Simulation summary

1. Cl-terminated Ge(100)-(2×1) (one Cl per dimer atom): HSE06 ΔSCF on r2SCAN+rVV10 geometries (remark: a 3p hole stands in for the 3d one) binding energy Eb of the 3d5/2 level of interior germanium approximately 6 Å deep (with respect to the vacuum level, aligned to one measured peak) 35.37 eV
2. Si0.5Ge0.5(100) surface with OH bound to the Si atom and H to the Ge atom of each dimer, on alternating sides of the row, surface Ge atom (bonded to H and 2 Ge, and to In of the adsorbate; 1.3 Å below the adsorbate-free surface's top heavy atom) beside reacted InMe3 (split into C2H6In (on Ge and O) and CH3 (on Si)), at a coverage of 0.82/nm²: PBEsol ΔSCF on r2SCAN+rVV10 geometries (remark: its lab check passed, but had no case like this; one random arrangement of the alloy; a 3p hole stands in for the 3d one; other products may be lower) Ge 3d5/2 XPS binding energy referred to the vacuum level of the surface before adsorption and calibrated to a single measured peak 33.39 eV, Ge 3d5/2 core-level shift with respect to the substrate line 0.02 eV
3. H-terminated Si(100)-(2×1) (one H per dimer atom), Ge atom (in Cl3Ge; bonded to 3 Cl, and to Si of the surface) of reacted GeCl4 (split into Cl3Ge (on Si) and Cl (on Si)), at a coverage of 0.85/nm²: r2SCAN ΔSCF on r2SCAN+rVV10 geometries (remark: its lab check passed, but had no case like this; a 3p hole stands in for the 3d one; other products may be lower) Ge 3d5/2 XPS binding energy referred to the vacuum level of the surface before adsorption and calibrated to a single measured peak 36.00 eV
4. clean Ir(111), Ge atom (in Cl3Ge; bonded to 3 Cl, and to Ir of the surface) of reacted GeCl4 (split into Cl3Ge (on Ir) and Cl (on Ir)), at a coverage of 0.98/nm²: PBEsol ΔSCF on r2SCAN+rVV10 geometries (remark: its lab check passed, but had no case like this; a 3p hole stands in for the 3d one; other products may be lower) binding energy of the Ge 3d5/2 photoemission line (zero at the Fermi level, calibrated using one measured line) 30.43 eV
5. clean Cu(111), Ge atom (in GeH3; bonded to 3 H, and to 3 Cu of the surface) of reacted GeH4 (split into GeH3 (on Cu) and H (on Cu)), at a coverage of 1.14/nm²: r2SCAN ΔSCF on r2SCAN+rVV10 geometries (remark: its lab check passed, but had no case like this; a 3p hole stands in for the 3d one; other products may be lower) binding energy of the Ge 3d5/2 photoemission line (zero at the Fermi level, calibrated using one measured line) 29.29 eV